1. (2×1) Si(100) with one fluorine atom chemisorbed on each atom of the surface dimers, etch step (*Ge)2(*SiF)SiF + HF(g) → (*Ge)(*SiF)SiF2 + *GeH (HF breaking the Si-Ge back bond; Ge in place of two of the site's Si neighbours), periodic slab with a lateral area of 1.18 nm²: HSE06-D3(BJ)//r2SCAN+rVV10 (remark: not checked against measurements) adsorption energy before reaction (negative if bound) -0.31 eV, reaction energy (from the separated reactants to the product) -0.45 eV